Ti(CO3)2 (space group I-42d) by r2SCAN+rVV10 => volume 11.9 Å³ per atom
Th₄AuBi₂As (space group P4/mmm, No. 123) by r2SCAN+rVV10 => density 12.20 g/cm³, energy above competing phases 268 meV/atom, cohesive energy 5.37 eV/atom, states at Fermi level 0.67 per eV per atom
LiTiCoGe (space group F-43m, No. 216) by r2SCAN => bulk modulus 151 GPa
NaBe2Ni7ScAl12O36 (space group P-6) by r2SCAN => density 4.25 g/cm³, energy above competing phases 71 meV/atom, cohesive energy 5.60 eV/atom
Cs₄Os₂O₃Br₉ (space group I4/mmm, No. 139) by r2SCAN+rVV10 => formation energy -1.26 eV per atom
manganese disulfide (space group Pa-3, No. 205) by LDA => largest atomic moment 0.98 μB, magnetisation 0.30 T, size of the spin polarisation at Fermi level 99 %, lead of parallel spins over the best other order 22 meV per magnetic atom [experiment: MnS2 (pyrite, Pa-3): ordered moment = 5 μB (for Mn)]
TiCoZnSb₂ (space group I4/mmm, No. 139) by r2SCAN+rVV10 => largest atomic moment 1.62 μB, magnetisation 0.00 T, size of the spin polarisation at Fermi level 0.00 %, lead of parallel spins over the best other order -43 meV per magnetic atom
CuZr₂O₅ (space group C2, No. 5) by r2SCAN => volume 11.4 Å³ per atom